{"compound": "an O vacancy in amorphous In-Ga-Zn oxide (In:Ga:Zn = 3:1:2)", "system": "168-atom sample no. 3", "method": "HSE06 + transition-state theory with r²SCAN prefactors", "remark": "a learned potential made the glass; not checked against measurements; corrected for the glass's own relaxation", "log10 of the effective defect diffusivity in cm²/s at 300 °C, Fermi level at the conduction band minimum, including trapping at charge 0": -13.8}
{"compound": "cleavage of the Ti–O bond by H3PO4 in water for the Ti(OH)3-OTi(OH)3 cluster model of TiO2", "system": "1 further explicit water, etchant at 1 mol/L, an alternative to the lowest path found, a path on which the metal first binds the new group", "method": "PBE0-D3(BJ)/SMD//B3LYP-D4", "remark": "this method missed its lab check; the metal has fewer neighbors than in many solids, so may react far more easily than its film; the metal may hold too few waters; ωB97M-V's barriers on metals are below measured ones; forms with a further bridge, which can be much lower, were left out", "Gibbs free energy of activation ΔG‡ at 25 °C for the greatest climb from the reactants or any previously reached minimum [kJ mol⁻¹]": 45.4}
{"compound": "zinc-blende GaP", "space_group": "F-43m", "system": "O on P's site next to interstitial H, charge +1, spin 1/2, about Cs symmetry", "method": "DD-PBE0 on HSE06 geometries", "remark": "this charge is never the stable one", "integrated spin density summed over all Ga sites [electrons]": 0.44, "integrated spin density summed over all H sites [electrons]": 0.23, "integrated spin density summed over all O sites [electrons]": 0.07, "integrated spin density summed over all P sites [electrons]": 0.26}
{"compound": "an adlayer of acac on Al-terminated Ni2Al3(10-11)", "system": "1.93 nm² cell, acac: acetylacetonate", "method": "optB88-vdW//rev-vdW-DF2", "remark": "not checked against measurements", "mean formation energy per adsorbate at 0.5 per nm², referenced to CH4(g), H2O(g) and H2(g) [eV]": 1.79, "mean formation energy per adsorbate at 1.0 per nm², referenced to CH4(g), H2O(g) and H2(g) [eV]": 1.74, "mean formation energy per adsorbate at 1.6 per nm², referenced to CH4(g), H2O(g) and H2(g) [eV]": 1.74, "mean formation energy per adsorbate at 2.1 per nm², referenced to CH4(g), H2O(g) and H2(g) [eV]": 1.71, "mean formation energy per adsorbate at 2.6 per nm², referenced to CH4(g), H2O(g) and H2(g) [eV]": 1.93, "mean formation energy per adsorbate at 3.1 per nm², referenced to CH4(g), H2O(g) and H2(g) [eV]": 2.09}
{"compound": "tungsten silicide (WSi2)", "space_group": "I4/mmm", "system": "F hopping between interstitial positions", "method": "PBEsol on rescaled r²SCAN geometries", "remark": "not checked against measurements", "diffusion barrier in the (001) plane without zero-point correction [eV]": 0.27, "diffusion barrier in the (001) plane with r2SCAN zero-point correction [eV]": 0.24}
{"compound": "Ir/Os(0001) (single adatom)", "method": "r²SCAN+rVV10", "remark": "this method missed its lab check on metal adatoms", "Ead, free-atom reference (negative for exothermic adsorption) [eV]": -6.550}
{"compound": "NH2/OH/NH-terminated a-Si2N2O (1.7, 3.4 and 3.4 groups/nm², respectively)", "system": "etch step (*NH)(*O)SiF2 + HCl(g) → (*NH)SiClF2 + *OH (HCl breaking the Si-O back bond; once the site has reacted with 1 HF), Si centre, initial d(Si–F) = 1.58, 1.60 Å, d(Si–O) = 1.62 Å, d(Si–N) = 1.68 Å, breaking the bond initially 1.62 Å long, 1.18 nm² cell", "method": "HSE06-D3(BJ)//r²SCAN+rVV10", "remark": "not checked against measurements; its edge-sharing tetrahedra may be unusually reactive; one patch of a glass that a learned potential made; one site of one small amorphous model; the surface is metastable, as it has a lower form", "ΔE (separated reactants → product) [eV]": 0.07}
{"compound": "cubic diamond (C)", "system": "N–S defect pair (NC–SC), charge 0, spin 1/2, about Cs symmetry, nucleus: C with 4 C at 1.54 to 1.56 Å, 2.47 Å from the atom with the most spin, mean of 2 alike", "method": "PBEsol on HSE06 geometries", "remark": "this charge is never the stable one", "carbon-13 contact hyperfine coupling [MHz]": 49.8, "dipolar part of the ¹³C hyperfine interaction, (A∥ − A_iso)/2 [MHz]": 0.36, "∫(ρ↑ − ρ↓) dV over the atom's Voronoi cell [electrons]": 0.022}
{"compound": "Co(0001) (clean surface)", "system": "surface Co atom (bonded to 9 Co, and to C and O of the adsorbate; level with the adsorbate-free surface's top heavy atom; one of 3 alike) beside the adsorbed product of the step CCTBA → CO* + C11H10Co2O5* (CCTBA dissociates at its Co-C bond), adsorption density 1.19 nm⁻²", "method": "RPBE ΔSCF on r²SCAN+rVV10 geometries", "remark": "its lab check passed, but had no case like this; its calibration, in a metal, may not carry over; the product may have lower forms; about the mean of a spin-split line", "Co 2p3/2 binding energy (referenced to the Fermi level, calibrated to one measured line) [eV]": 778.16}
{"compound": "amorphous In-Ga-Zn oxide (In:Ga:Zn = 1:3:6)", "system": "interstitial H (charge 0; as H on metal; nearest metals Zn at 1.7 Å, Zn at 1.7 Å, Ga at 2.8 Å, Zn at 2.8 Å and Zn at 3.1 Å)", "method": "HSE06", "remark": "not checked against measurements; a learned potential made the glass; the structure isn't a minimum in HSE06", "energy relative to the mean of the two neighbouring charge states, positive if this form is never stable, counting only the hydride at -1 [eV]": 2.22}
{"compound": "reaction Ni(dmap)2* → Ni(CH3N(CH3)CH2C(CH3)O)(dmap)* + H* on Ni/Si-terminated NiSi(111)", "system": "dmap: 1-dimethylamino-2-propoxide", "method": "r²SCAN+rVV10//rev-vdW-DF2", "remark": "this method puts whole depositions too far uphill", "surface reaction energy ΔE, each adsorbate in its own cell [eV]": 0.34}
{"compound": "zircon (ZrSiO4)", "system": "La–H defect pair (La_Zr–H_i), charge +1, spin 1/2, about C1 symmetry, nucleus: Si with 4 O at 1.60 to 1.68 Å, 1.68 Å from the atom with the most spin", "method": "HSE06", "remark": "this charge is never the stable one; the isotropic part lacks core polarization", "smallest-magnitude principal value of the ²⁹Si hyperfine tensor [MHz]": 17.1, "²⁹Si A-tensor principal component of second-largest magnitude [MHz]": 19.1, "largest-magnitude principal value of the ²⁹Si hyperfine tensor [MHz]": 19.9}